Computed values

According to DFT-PBEsol, an Al_V center in palmierite-type strontium orthovanadate (12.5% Al doping) (remark: doubtful: the cell's symmetry or starting geometry may have kept it from a lower structure) has a highest spin magnetic moment among all atomic sites of 0.468 μ_B.
At the DFT-r2SCAN level, ordered Al0.25Ga0.75As0.25Sb0.75 (space group Cm) shows a density of states within about 0.4 eV of the Fermi energy of 0.041 states/eV per atom.
According to MS2, ordered La2Cu3Zn0.5Cd0.5Sn4 (space group I-42m) has a density of states within about 0.4 eV of the Fermi energy of 0.289 states/eV per atom and an E_mix (ref. La2Cu3ZnSn4 and La2Cu3CdSn4, both P-4m2) of 0.914 meV/atom.
At the DFT (LDA) level, a Sn_Mg center in Cu2MgSrSi2 (space group P-3m1) (sublattice concentration 1/4) shows a substitutional energy of 1.4 eV.
At the DFT-HSE06 level, a neutral Pt vacancy (next to 3 Mo and 9 Pt) in MoPt5 (space group P-62m) (36-atom cell, Pt-rich) (remark: doubtful: it includes the strain energy of another functional's geometry) shows an E_f of 1.6 eV.
At the DFT-PBEsol level, the (11-20) surface of ordered Cs0.5Rb0.5CdP (space group P-3m1) (11.0 Å thick film) shows a valence band maximum below the vacuum level of 3.6 eV.
According to DFT-r2SCAN, Zn2Ag (space group P63/mmc) has a crystal density of 8.798 g/cm^3, a mean NN distance of 2.616 angstrom and an avg. distance from Ag to its 16 NNs of 2.979 angstrom.
According to optB86b-vdW, In substituting for Mg in MgHf2Zr (space group P4mm) (1 in 9) (remark: doubtful: it includes the strain energy of another functional's geometry) has a substitutional energy of -0.8 eV.